DFT results

We ran r2SCAN on intermetallic Ca₂Cu [Pnma, no. 62] and found that its nearest neighbours (Ca–Cu) is 2.99 Å. When Rh2P [Fm-3m] is calculated with r2SCAN, the mean Bader charge (Rh) is -0.04 e and the mean Bader charge (P) is 0.08 e. We ran r2SCAN+rVV10 shifted to the HSE06 gap on C₁₅H₁₇N₅S₂ [P1̄, no. 2] and found that its refractive index at 589 nm (at 17° from a) is 1.73, its refractive index at 589 nm (at 19° from c) is 1.98 and its refractive index at 589 nm (at 46° from b) is 2.06. When K₂NaSbCl₆ [P2₁/c, no. 14] is calculated with r2SCAN+rVV10, the electron effective mass is 1.20 m_e. We ran r2SCAN on LiAl(PO4)(OH) [P-1] and found that its distance to the next valence band is 0.14 eV. When zero-dimensional perovskite Cs₄SnBr₆ is calculated with r2SCAN+rVV10, the electron density of states mass is 1.3 m_e, the effective density of conduction states at 300 K is 3.6e+19 per cm³, the distance to the next conduction band is 0.17 eV, the hole mass is 6.3 m_e, the hole density of states mass is 7.7 m_e and the effective density of valence states at 300 K is 5.4e+20 per cm³. When Dy₂Te₅O₁₃ [P1̄, no. 2] is calculated with r2SCAN+rVV10, the hole mass (at 9° from [101]) is 1.2 m_e, the hole mass (at 9° from the normal to the ac plane) is 4.3 m_e and the hole mass (at 21° from [10−1]) is 5.6 m_e. We ran r2SCAN+rVV10 on intermetallic K₆InBi₃ [P1̄, no. 2] and found that its volume is 42.1 Å³/atom. We ran r2SCAN on scandium ruthenium rhodium silicide (ScRuRhSi₂) [I4̄m2, no. 119] and found that its resistivity times mean free path along worst axis is 16.8 ×10⁻¹⁶ Ω m². We ran r2SCAN on Pd4AuBi [C2/m] and found that its absorption of a small sphere in water (400 to 700 nm) is 18 μm²/μm³ and its absorption of a small sphere in water (700 to 1350 nm) is 4.1 μm²/μm³. We ran r2SCAN on VPd4Cu [Pmmm] and found that its states at the Fermi level is 0.57 per eV per atom. We ran HSE06 on W₃Te₄Se₂ [P3m1, no. 156] and found that its computed least direct gap is 0.68 eV, its computed band gap with spin-orbit coupling is 0.39 eV and its computed least direct gap with spin-orbit coupling is 0.39 eV.